1. interfacial diffusion of Sb at the Ru(0001)/TiN(111) coincidence interface with Ti-terminated TiN, matched at 16:13 surface cells, rotated by 13.9°, TiN strained by 0.3% and 0.3%: GGA-PBEsol (remark: the same calculation in r2SCAN missed its lab check; an idealized interface) E_segr vs the solute in its ground-state site in bulk Ru (<0 = bound) -0.96 eV
2. Co diffusion along the coincidence interface of Ru(0001) with β-Si3N4(0001), matched at 25:3 surface cells, rotated by 30°, Si3N4 strained by 2.6% and 2.6%: r²SCAN (remark: this method missed its lab check; an idealized interface) E_segr vs the solute in its ground-state site in bulk Ru (<0 = bound) -0.69 eV
3. O diffusion along the coincidence interface of Ru(0001) with Ta-terminated WC-type TaN(0001), matched at 16:13 surface cells, rotated by 13.9°, TaN strained by 2.2% and 2.2%: RPBE (remark: the same calculation in r2SCAN missed its lab check; an idealized interface) E_segr vs the solute in its ground-state site in bulk Ru (<0 = bound) -3.61 eV
4. Mo diffusion along the (11-21)[1-100] symmetric tilt grain boundary in hcp Ru: r²SCAN (remark: this method missed its lab check) E_segr vs the solute in its ground-state site in bulk Ru (<0 = bound) -0.18 eV
5. Al diffusion along the coincidence interface of Ru(0001) with Si-terminated 3C-SiC(111), matched at 4:3 surface cells, rotated by 30°, SiC strained by 1.4% and 1.4%: GGA-PBEsol (remark: the same calculation in r2SCAN missed its lab check; an idealized interface; metastable, as the host can rebuild around the defect) E_segr vs the solute in its ground-state site in bulk Ru (<0 = bound) -0.58 eV